Calculated properties

## tetragonal dizirconium silicide (Zr2Si) in I4/mcm, No. 140, Si excess of 0.2 at.%
RPBE + dilute-defect thermodynamics results
remark: the same calculation in r2SCAN missed its lab check on diffusion in compounds; a lower path may exist
Ea = E_f + Em for diffusion along [001] mediated by Si antisite-vacancy pairs at 300 °C, effective value: 3.61 eV

## hexagonal palladium silicide (Pd2Si) in P-62m, No. 189, Si excess of 0.2 at.%
r2SCAN + dilute-defect thermodynamics results
remark: this method missed its lab check on diffusion in compounds; a lower path may exist; the crystal distorts easily, so it may depend on the cell
Ea = E_f + Em for diffusion along [001] mediated by Si antisite-vacancy pairs at 300 °C, effective value: 2.69 eV

## W5Si3 in I4/mcm, 0.2 at.% excess W
RPBE + dilute-defect thermodynamics results
remark: the same calculation in r2SCAN missed its lab check on diffusion in compounds; a lower path may exist
Ea = E_f + Em for diffusion along [001] mediated by Si antisite-vacancy pairs at 300 °C, effective value: 5.76 eV
Ea = E_f + Em for diffusion along [001] mediated by W antisite-vacancy pairs at 300 °C, effective value: 3.60 eV
c-axis effective activation energy for diffusion mediated by W interstitials at 300 °C, E_f + Em: 6.80 eV